DFT results

| Compound | Space group | System | Functional | Energy in RPBE above the mixture of its competing phases [meV per atom] |
|---|---|---|---|---|
| Mo2MnB4 | Immm | compare: mixture | RPBE against the same mixture | 117 |
| Hf5GaGe3 | P6_3/mcm | compare: mixture | RPBE against the same mixture | 41 |
| CaSn3 | Pm-3m | compare: mixture | RPBE against the same mixture | -12 |
| CaNi4Ga2 | P42/mnm | compare: mixture | RPBE against the same mixture | 48 |